DFT results

compound; space group; case; functional; result
Sc₂GaAlO₆; R3; -; MACE-MPA-0+D3(BJ) (machine-learned potential); "elastic constant C44 86.10 GPa; max. Γ phonon freq. (computed cell) 708.1 cm^-1; Poisson's ratio (Voigt–Reuss–Hill average) 0.295; longitudinal sound speed in the polycrystalline material 8.306 km/s; S-wave velocity of the polycrystalline material 4.476 km/s; Debye temperature from elastic constants 682.0 K"
Co2NiSi6; P-3m1; Ga substituting for Si (next to 4 Co), 1 in 24; r²SCAN; substitution energy 0.70 eV
Ge₂Si; C2/m; point defect Sb_{Ge} (next to 3 Ge and 1 Si), +0.5% biaxial strain in the (001) plane (cubic {311}), 1 in 24 substituted; PBEsol; substitution energy 0.76 eV
HfSn₂SiO₈; C2; -; PBE; cell volume per atom 22.1 Å^3/atom
Fe₂AlB₂; Cmmm; point defect v_{Al}[0], 25-atom supercell; PBE; "DOS within ~0.4 eV of EF 0.474 states/eV per atom; spin polarization near the Fermi level 14.89 %; M_tot per cell 11.89 Bohr magnetons; largest atomic spin magnetic moment 1.284 Bohr magnetons"
manganese chromite (MnCr₂O₄); I4₁md; point defect Cr_{Mn}[0], 28-atom supercell; LDA; "M_tot per cell 1 Bohr magnetons; largest atomic spin magnetic moment 4.268 Bohr magnetons"
nickel arsenide (NiAs); -; thin (11-20)-oriented layer, thickness of about 7 Å, with substitution of the outermost Ni by Cr; PBEsol; net spin moment 0.28 μB per atom
AlN; F-43m; Ge substituting for Al, 12.5% Ge; PBEsol; "cell length a 4.395 angstrom; average distance from the dopant site to its 4 nearest neighbors 1.913 angstrom; change in average atomic volume 1.220 %"
NbMoN2; P-6m2; neutral Mo-on-Nb antisite, 48-atom cell; AM05; DOS within ~0.4 eV of EF 0.562 states/eV per atom
YSc₄N₅; I4/mmm; point defect Cd_{Y}, 1 in every 5 substituted; r²SCAN; "cell length a 3.238 angstrom; c-axis length 22.97 angstrom; average distance from the dopant site to its 6 nearest neighbors 2.386 angstrom; change in average atomic volume -0.580 %"
L10 NiFe; P4/mmm; (110) surface, 5.3 Å film; LDA; net spin moment 1.74 μB per atom
rhombohedral LaAlO3; R-3c; (11-20) surface, 5.4 Å film; PET-OMat-S (machine-learned potential); surface energy 1.03 J/m2